Computed values

monoclinic N (P2_1), at 2 GPa by r²SCAN+D3(BJ) (remark: doubtful) -> cell length a 3.285 angstrom, c-axis lattice parameter 3.401 angstrom, mean nearest-neighbour distance 1.106 angstrom